DFT results

Q: What does r2SCAN+D4 give for Nb<sub>5</sub>Te<sub>2</sub>Br<sub>8</sub> (space group C2/m, monoclinic) (remark: the magnetic order is undecided)?
A: The total magnetic moment per atom is 0.00 μ_B/atom.

Task: estimate the r2SCAN+rVV10 result for OsSbS (space group P2<sub>1</sub>/c, monoclinic).
Answer: formation energy -0.35 eV/atom

Task: estimate the HSE result for B3ON2F (space group P212121).
Answer: calculated band gap 5.96 eV

Task: estimate the r²SCAN result for LiSr<sub>3</sub>PaN<sub>4</sub> (space group Pnna, orthorhombic).
Answer: total magnetic moment per atom 0.00 μ_B/atom

Task: estimate the r²SCAN result for Zr<sub>3</sub>GeO<sub>7</sub> (space group C2/c, monoclinic).
Answer: calculated band gap 2.66 eV

Q: What does r2SCAN+rVV10 give for Cu<sub>2</sub>ZnGeTe<sub>2</sub>S<sub>2</sub> (space group P1, triclinic)?
A: The volume per atom is 22.2 Å³/atom.

Task: estimate the r2SCAN+rVV10 result for Na<sub>2</sub>Li<sub>4</sub>Au<sub>3</sub>Sn<sub>3</sub> (space group P3m1, trigonal).
Answer: formation energy -0.45 eV/atom

Q: What does r2SCAN+rVV10 give for Sr2La2As3 (space group R-3m)?
A: The volume per atom is 35.3 Å³/atom.

Q: What does r²SCAN give for the (0001) face of BaHf<sub>6</sub>N<sub>9</sub> (space group P-31m, trigonal)?
A: The work function φ is 2.81 eV.

Q: What does r2SCAN+rVV10 give for Bi3SbS6 (space group P21/m)?
A: The ρ is 6.17 g/cm3 and the atomization energy per atom is 3.28 eV/atom.

Q: What does r²SCAN give for the (001) face of tungsten monoboride (WB) (space group Pnma, orthorhombic)?
A: The work function φ is 4.50 eV.

Q: What does r²SCAN give for MgZr<sub>2</sub>Ta<sub>3</sub>C<sub>6</sub> (space group C2/m, monoclinic)?
A: The formation energy is -0.66 eV/atom.